gas-phase dissociative ionization e⁻ + B(OEt) → B + OEt⁺ (rearranged) + 2 e⁻; B2GP-PLYP-D3(BJ)//ωB97X-D3(BJ) (remark: not checked against measurements); 0 K thermochemical threshold energy 12.50 eV
gas-phase DEA reaction TeCl3 + e⁻ → TeCl2 + Cl⁻; r²SCAN-D4//ωB97X-D3(BJ) (remark: not checked against measurements); 0 K thermochemical threshold energy -1.65 eV
gas-phase dissociative electron attachment e⁻ + InMe(NH2)2 → InMe(NH2) + NH2⁻; ωB97M-V//ωB97X-D3(BJ) (remark: not checked against measurements); 0 K thermochemical threshold energy 2.51 eV
gas-phase ion-pair formation e⁻ + SnMe2I2 → SnMe2I⁺ + I⁻ + e⁻; r²SCAN-D4//ωB97X-D3(BJ) (remark: not checked against measurements); 0 K thermochemical threshold energy 6.61 eV
the gas-phase dissociative ionization e⁻ + Si(SiH3)Cl2 → Si(SiH3)Cl + Cl⁺ + 2 e⁻; ωB97M-V//ωB97X-D3(BJ) (remark: not checked against measurements); 0 K thermochemical threshold energy 16.46 eV
electron-impact ion-pair formation from gas-phase AlCl2(OH) giving AlCl(OH)⁺ and Cl⁻; r²SCAN-D4//ωB97X-D3(BJ) (remark: not checked against measurements); 0 K thermochemical threshold energy 9.06 eV
electron-impact ion-pair formation from gas-phase RuH2(PF3)4 giving RuH(PF3)4⁺ and H⁻; B2GP-PLYP-D3(BJ)//ωB97X-D3(BJ) (remark: not checked against measurements); 0 K thermochemical threshold energy 9.96 eV
gas-phase DEA reaction CClBrI + e⁻ → CClBr⁻ + I; B2GP-PLYP-D3(BJ)//ωB97X-D3(BJ) (remark: not checked against measurements); 0 K thermochemical threshold energy -0.04 eV